Computed values

* PaHfCo2 [I4/mmm]: r²SCAN hyperbolic bandwidth 0.00 eV, chroma in the L*a*b* color space 1, L* value 81.1, a* 0.00, CIE b* 1, minimum plasma frequency over polarization directions 2.45 eV
* Ca7Bi3O2 [Cmmm]: vdW-DF-cx net magnetic moment μ 0.00 μB per atom
* GaSr₃Ge₃ [C2/m, no. 12]: r²SCAN K_0 42 GPa
* AlMn₅ [Cmmm, no. 65], (1 0 0)-oriented surface: r²SCAN electron work function 4.34 eV
* SnTe [Pnma, no. 62]: r2SCAN+rVV10 K_0 25 GPa [measured: SnTe (cubic, Fm-3m): bulk modulus = 43.3 GPa (single crystal, 250 K, from single-crystal elastic constants)]
* AgZnGaTe3 [I-42d]: r²SCAN ε_∞ (r2SCAN) 9.35
* GaHf₃N [Cmcm, no. 63], (1 3 0)-oriented surface: r²SCAN surface energy σ 1.85 J/m^2
* CaFeO3 [Pnma]: r²SCAN hyperbolic bandwidth 0.00 eV, chroma in the L*a*b* color space 11, L* value 66.2, a* -1, CIE b* -11, minimum plasma frequency over polarization directions 3.41 eV
* AuCa₃Ge₃ [C2/m, no. 12]: r²SCAN volume 23.2 Å³ per atom
* MgLi₂F₄ [P4₁22, no. 91], (0 0 1)-oriented surface: r2SCAN+rVV10 surface energy σ 0.76 J/m^2
* AlGaSb₂ [P-4m2, no. 115]: r²SCAN (remark: without LO-TO splitting) highest optical phonon frequency at Γ 329 1/cm
* C49 TiGe₂, (1 3 1)-oriented surface: r²SCAN electron work function 4.47 eV
* Li₂MnVP₂O₈ [P2₁/m, no. 11]: r²SCAN (remark: without scattering by spins) lattice thermal conductivity along the a axis at 300 K from the Boltzmann transport equation with r2SCAN 2.74 W/mK, lattice thermal conductivity along the b axis at 300 K (BTE, r2SCAN) 3.14 W/mK, lattice contribution to the c-axis thermal conductivity at 300 K from Boltzmann transport theory at the r2SCAN level 2.50 W/mK, Tr(κ_L)/3 of the isotopically pure material at 300 K (BTE, r2SCAN functional) 2.80 W/mK, κ_L along the highest-κ direction at 300 K (r2SCAN, BTE) 3.14 W/mK
* Ga₂SrS₄ [Cccm, no. 66]: r2SCAN's bands fitted to HSE06's (with spin-orbit coupling) band gap used in the calculation (HSE06 with spin-orbit coupling) 3.86 eV
* TiZr₃Pb₄O₁₂ [Pm, no. 6], (1 0 0)-oriented surface: r²SCAN surface energy σ 0.94 J/m^2
* Nb₂ZrC₂ [R-3m, no. 166]: r²SCAN theoretical density 7.29 g/cm3, formation energy with respect to competing phases 3 meV/atom, cohesive energy of the solid 7.50 eV atom⁻¹, electronic density of states at the Fermi level N(E_F) 0.23 per eV per atom